r2SCAN meta-GGA run on KLiPdF6 (space group P312, No. 149) finished: conduction-band effective mass parallel to the ab plane = 18 m0, m_e*[001] = 23 m0
r2SCAN meta-GGA run on Ti3CSe3 (space group P21/m) finished: average atomic basin volume of titanium from Bader analysis = 9.4 Å^3, average atomic basin volume of carbon from Bader analysis = 14.7 Å^3, average atomic basin volume of selenium from Bader analysis = 25.7 Å^3